Calculated properties

Formula & Symmetry & Functional & Result \\
\hline
La$_{2}$Co$_{2}$O$_{3}$Se$_{2}$ & I4/mmm & DFT-r2SCAN & mean Bader charge on lanthanum atoms 2.06 e; mean Bader charge on cobalt atoms 1.06 e; mean Bader charge on oxygen atoms -1.32 e; mean Bader charge on selenium atoms -1.13 e \\
NaPt$_{2}$Ga$_{2}$ & P4/mbm & DFT-r2SCAN & imaginary part of the interband dielectric function at 3 eV 8.0; imaginary part of the interband dielectric function at 5 eV 8.2 \\
Ti$_{6}$MnP$_{2}$ & P-62m & DFT-r2SCAN & mean Bader charge on titanium atoms 1.05 e; mean Bader charge on manganese atoms -2.22 e; mean Bader charge on phosphorus atoms -2.03 e \\
Sr3LaCo2O8 & Cm & r²SCAN+U & mean Bader atomic volume of strontium 15.8 Å^3; mean Bader atomic volume of lanthanum 18.0 Å^3; mean Bader atomic volume of cobalt 7.0 Å^3; mean Bader atomic volume of oxygen 12.8 Å^3 \\